crystal  symmetry  case  method  volume [Å³/atom]
InAsO4  I41/amd  -  PET-OMAD-S (machine-learned potential)  12
cubic Mg2GeSe4  Fd-3m  at a pressure of 4.5 GPa  PBEsol  21